Relaxed structures from a DFT study of the aqueous cleavage of the Si-O bond of Si(OSiH3)3-OH (a cluster model of SiO2) by water (helped by NH3); 3 further explicit waters

They can include metastable forms and fragments. Learned potentials proposed many of the starting structures.

The reactants' complex (21 H, 1 N, 8 O and 4 Si atoms, singlet), relaxed in B3LYP-D4 in a continuum of water:
34
pbc="F F F"
Si 3.101 -0.253 -2.418
O 1.652 0.526 -2.477
Si 0.339 0.778 -1.521
O -0.971 0.521 -2.476
Si -2.341 -0.386 -2.556
O 0.333 2.382 -1.163
Si 0.372 3.383 0.142
O 0.34 -0.131 -0.22
O -0.158 -2.722 -0.39
N -1.61 -0.048 1.668
O 0.253 0.653 3.742
O -2.203 -2.858 1.418
O 2.072 0.157 1.76
H 2.907 -1.689 -2.101
H 3.975 0.357 -1.386
H 3.74 -0.12 -3.747
H -3.333 0.352 -3.372
H -2.89 -0.62 -1.197
H -2.053 -1.692 -3.196
H -0.622 2.953 1.156
H 1.722 3.379 0.757
H 0.046 4.751 -0.324
H -3.01 -3.08 0.931
H 0.644 -3.204 -0.14
H -1.114 0.19 2.549
H -2.365 0.621 1.497
H -0.899 -0.015 0.881
H -1.991 -1.014 1.71
H 0.394 0.008 4.45
H 0.979 0.483 3.088
H 0.087 -1.751 -0.338
H -1.476 -2.897 0.743
H 2.625 0.925 1.555
H 1.455 0.062 0.976

The products' complex (21 H, 1 N, 8 O and 4 Si atoms, singlet), relaxed in B3LYP-D4 in a continuum of water:
34
pbc="F F F"
Si 2.845 -1.855 0.62
O 1.673 -1.912 -0.533
Si 0.363 -1.088 -1.084
O -0.947 -2.043 -0.789
Si -2.435 -2.004 -0.09
O 0.515 -1.034 -2.719
Si -0.155 -1.676 -4.078
O -1.909 1.871 -0.746
O 0.231 0.346 -0.421
N -0.19 0.667 2.255
O 2.371 1.861 -0.07
O 2.117 2.352 2.605
O -2.732 1.954 1.857
H 4.078 -1.252 0.059
H 2.394 -1.055 1.784
H 3.134 -3.242 1.056
H -3.364 -1.175 -0.896
H -2.944 -3.394 -0.025
H -2.349 -1.441 1.281
H 0.502 -1.047 -5.247
H -1.612 -1.4 -4.119
H 0.06 -3.144 -4.118
H -1.108 1.148 2.329
H -1.1 1.281 -0.674
H -2.523 1.389 -1.321
H -0.201 -0.197 2.803
H 0.577 1.288 2.582
H -0.019 0.453 1.232
H 2.312 2.623 -0.664
H 1.554 1.309 -0.259
H 2.258 2.267 1.626
H 1.928 3.291 2.753
H -2.813 2.882 2.12
H -2.51 1.977 0.89

An intermediate (21 H, 1 N, 8 O and 4 Si atoms, singlet), relaxed in B3LYP-D4 in a continuum of water:
34
pbc="F F F"
Si -1.178 2.08 0.732
O -0.467 0.595 0.78
Si -0.181 -0.515 -0.43
O -1.245 -1.781 -0.606
Si -2.671 -1.907 -1.419
O -0.952 0.457 -1.636
Si -0.734 1.008 -3.151
O 1.288 -0.467 -1.249
O 2.418 -0.324 2.395
N -0.984 -2.758 2.509
O 2.567 1.993 -1.145
O 2.756 2.239 1.563
O 0.669 -1.605 0.861
H -0.478 3.009 -0.187
H -1.086 2.628 2.109
H -2.61 1.998 0.355
H -3.648 -0.886 -0.968
H -3.213 -3.254 -1.114
H -2.487 -1.793 -2.886
H -0.277 -0.061 -4.078
H 0.266 2.11 -3.193
H -2.029 1.538 -3.649
H 2.069 2.839 1.892
H 2.548 0.617 2.104
H -0.59 -2.921 3.438
H 0.002 -2.078 1.53
H -1.822 -2.184 2.637
H -1.3 -3.665 2.156
H 1.992 2.633 -1.592
H 2.106 1.127 -1.248
H 2.646 2.226 0.578
H 3.304 -0.719 2.388
H 1.344 -1.126 1.426
H 1.976 -1.051 -0.9

An intermediate (21 H, 1 N, 8 O and 4 Si atoms, singlet), relaxed in B3LYP-D4 in a continuum of water:
34
pbc="F F F"
Si 2.408 0.255 1.939
O 0.931 0.343 1.232
Si 0.238 -0.836 0.096
O -0.461 -1.975 -1.054
Si -1.839 -2.822 -1.212
O 1.193 -2.038 0.784
Si 1.611 -3.549 0.297
O 0.894 0.052 -1.187
O 1.542 2.657 -1.319
N -1.106 3.256 -0.519
O -0.409 2.544 2.118
O -2.8 1.043 -1.067
O -1.317 -0.509 0.687
H 2.726 1.612 2.461
H 2.445 -0.681 3.092
H 3.48 -0.126 0.984
H -2.288 -3.442 0.065
H -2.957 -1.982 -1.723
H -1.612 -3.916 -2.193
H 2.209 -3.548 -1.061
H 0.46 -4.487 0.317
H 2.627 -4.043 1.26
H 0.66 -0.328 -2.046
H 1.366 1.68 -1.281
H 1.863 2.823 -2.218
H -1.499 4.18 -0.719
H -0.168 3.154 -0.964
H -1.747 2.508 -0.861
H -1.108 2.221 2.707
H 0.071 1.731 1.815
H -2.784 0.614 -1.936
H -2.325 0.419 -0.468
H -1.327 0.066 1.465
H -0.975 3.126 0.509

An intermediate (21 H, 1 N, 8 O and 4 Si atoms, singlet), relaxed in B3LYP-D4 in a continuum of water:
34
pbc="F F F"
Si -0.858 -0.689 -2.851
O -0.016 -0.591 -1.441
Si -0.386 -0.115 0.111
O -2.063 0.244 -0.292
Si -3.423 -0.538 0.196
O -0.852 -1.242 1.243
Si -0.265 -2.597 1.962
O 1.381 -0.487 0.536
O 2.185 2.699 -0.482
N 2.271 0.478 2.7
O -0.089 1.464 0.597
O -2.586 2.678 -1.504
O 3.204 0.179 -1.394
H 0.062 -1.276 -3.856
H -1.287 0.65 -3.323
H -2.047 -1.566 -2.725
H -3.693 -0.352 1.644
H -4.555 0.055 -0.562
H -3.382 -1.992 -0.099
H -1.41 -3.278 2.612
H 0.745 -2.265 2.997
H 0.343 -3.512 0.965
H 1.783 -0.06 1.49
H 2.626 1.912 -0.859
H 1.374 2.327 -0.072
H 2.693 1.398 2.549
H 2.036 -0.293 -0.178
H 2.98 -0.116 3.137
H -0.866 2.039 0.538
H 1.516 0.6 3.38
H -2.404 1.792 -1.115
H -2.138 2.657 -2.362
H 4.127 -0.082 -1.249
H 2.991 -0.121 -2.292
